Li2TaNbO6 [R-3]
functional: LDA
me*: 0.61 m₀